orthorhombic Sr2Pt3Ag4 in No. 69
functional: MACE-MPA-0 (machine-learned potential)
cell volume per atom: 21.0 Å^3/atom

orthorhombic CdMnSSe in No. 25, spin-unpolarized
functional: HSE06 hybrid DFT
theoretical electronic band gap: 0.00 eV